Computed values

Zr6WPt (I4/mmm), -0.8% uniaxial strain along [110] by HSE06 hybrid DFT (remark: without LO-TO splitting) → highest phonon wavenumber at q = 0 (without LO–TO splitting) 210 1/cm
Zr4N2SbS (P-6m2) by DFT (PBEsol) → room-temperature resistivity 25.9 μΩ cm
In$_{2}$ScAl$_{2}$N$_{5}$ (R3m) by r2SCAN meta-GGA → hole effective mass m$_{h}$* harmonically averaged over directions 0.696 m_0
NaNbO$_{3}$ (R3m) by DFT (PBEsol) → average electronic part of the relative permittivity 5.324, polarization-averaged long-wavelength refractive index 2.307, optical anisotropy Δn (n$_{e}$ − n$_{o}$) -0.091
RuCoGa$_{2}$ (C2/m) by SevenNet-l3i5 (machine-learned potential) → volume 13.1 Å³/atom
Ni$_{3}$Sb (P6$_{3}$/mmc) by DFT (PBEsol) → enthalpy of formation -0.17 eV per atom [observed: Ni3Sb (δ, Pmmn): formation enthalpy = -75.3 kJ/mol, or -0.195 eV/atom]
VTi$_{2}$SiC$_{4}$ (P3m1) by GFN1-xTB (tight binding) → min. optical phonon freq. at Γ (imag. as negative) 75.42 1/cm
chalcopyrite MgSiP$_{2}$ (I-42d), at 1.5 GPa by GLLB-SC → calculated minimum direct band gap 2.371 eV [observed: MgSiP2 (chalcopyrite, I-42d) at ambient pressure: band gap = 2.03 eV (298 K, pseudodirect, E perpendicular to c, photoconductivity)]
Zr$_{4}$NiCu (Cmmm) by AM05 → D(E) averaged from about 0.2 eV below to about 0.2 eV above E$_{F}$ 0.792 states/eV per atom
In$_{4}$AlAs$_{3}$Sb$_{2}$ (R3m) by optB88-vdW → D(E) averaged from about 0.2 eV below to about 0.2 eV above E$_{F}$ 0.039 states/eV per atom
Rb2SnH6 (P-3m1) by DFT (PBEsol) → min. optical phonon freq. at Γ (imag. as negative) 72.82 1/cm
Pt2SeS (Fmmm), -2.25% uniaxial strain along [100], other dimensions held by rev-vdW-DF2 (remark: without LO-TO splitting) → highest phonon wavenumber at q = 0 (without LO–TO splitting) 396 1/cm